Q: What does rev-vdW-DF2 give for the band of the O-H stretch of weakly hydrogen-bonded OH bonded to Si (the higher in wavenumber of 2 such; 3 modes per cell) at the reacting site before the step Al-O-H* + HfCl4 → Al-O-HfCl3* + HCl (earlier: AlMe3 monomer binds at O-H and loses Me as CH4, then H2O replaces the grafted group's Me with OH, releasing CH4 (twice)) on hydroxylated (101) face of α-cristobalite SiO2 with 4.9 OH nm⁻² present as single silanols (1.6 nm² supercell)?
A: The ⟨d⟩ of the stretching bonds is 0.975 angstrom.